First-principles data

Formula  Space group  Case  Functional  Atomic volume [Å3/atom]
TiSn3S4Se4  C2/m  +3% biaxial strain in the (010) plane  PBEsol  24.6
Al2ZnSnO6  P-6m2  -  rigid-ion Morse (force field)  10.7
CSi3  P3m1  -  PBEsol  14.5
TiSi2C2Sn  P3m1  -  PBEsol  14.6